Calculated properties

When Mg2GeSiN4 (P21) is calculated with PET-OMat-S (machine-learned potential), the atomic volume is 11.4 A^3/atom.
When rhombohedral CdSc2O4 (R3m) is calculated with MACE-MPA-0 (machine-learned potential), the atomic volume is 13.9 A^3/atom.
When Sr2MoCrO6 (P4/mmm) is calculated with DFT (LDA) (remark: not the ground state), the atomic volume is 11.4 A^3/atom.
We ran DFT (PBE) on tetragonal K3NaSe2 (P-4m2) and found that its atomic volume is 35.6 A^3/atom.